Simulation summary

[DFT-PBEsol] Mg₂Ge₂PSb₃ (C2): calculated energy gap = 0.51 eV